Computed values

Calculations on Ti<sub>4</sub>N<sub>3</sub>SO (space group #8) (+1.6% (001) biaxial strain) with OFR2 yield a mean density of states in a window of roughly ±0.2 eV centred on E<sub>F</sub> of 0.428 states/eV per atom.
With DFT-PBEsol, we obtain for K<sub>3</sub>Ag<sub>2</sub>AuAs<sub>2</sub> (space group #12) (+2.4% (001) biaxial strain, out-of-plane dimension fixed) a hole conductivity effective mass (directional harmonic mean) of 0.516 m₀, an E(ε) − E(0) of 5.120 meV/atom and an avg. in-plane stress (+ = tension) of 1.220 GPa.
Calculations on Pb<sub>2</sub>HfSnO<sub>6</sub> (space group #225) with rSCAN (remark: doubtful) yield a hole conductivity effective mass (directional harmonic mean) of 0.835 m₀.
Calculations on Na<sub>2</sub>LiSbS<sub>4</sub> (space group #82) (33% unlike-species pairs, I-4 ordering) with DFT-PBEsol yield a theoretical density of 2.807 g/cm3, an average nearest-neighbor distance of 2.478 angstrom, a lattice constant a of 6.789 angstrom and a unit-cell edge length c of 23.33 angstrom.
With SCAN, we obtain for NaGeBiTe<sub>3</sub> (space group #156) (uniaxial strain ε = -1% along [0001]) a calculated minimum direct band gap of 1.156 eV.
Calculations on MgBi<sub>2</sub>O<sub>6</sub> (space group #12) with DFT (r2SCAN) (remark: doubtful: the average over energy may be far from the value at the Fermi level itself, and can even change the other way) yield a mean density of states in a window of roughly ±0.2 eV centred on E<sub>F</sub> of 0.227 states/eV per atom.
With N12, we obtain for In3Al2Sb2As3 (space group Imm2) (+1% biaxial strain in the (010) plane) a volume per atom of 28.5 Å³/atom.
With DFT-PBEsol, we obtain for Ag4SnSiS6 (space group Cm) a volume per atom of 22.0 Å³/atom.
Calculations on BaSn<sub>3</sub>S<sub>4</sub> (space group #65) with DFT (r2SCAN) yield a calculated band gap of 0.18 eV.
Calculations on FrK<sub>2</sub>NbO<sub>4</sub> (space group #121) with DFT-PBEsol yield an electron effective mass of 0.51 m₀.
Calculations on NbWMo2Si2Ge6 (space group Imm2) with DFT-PBEsol yield a mean density of states in a window of roughly ±0.4 eV centred on E<sub>F</sub> of 0.298 states/eV per atom.
With hybrid DFT (HSE06), we obtain for Ga2Al3As5 (space group Cm) a heat of formation of -0.57 eV atom⁻¹.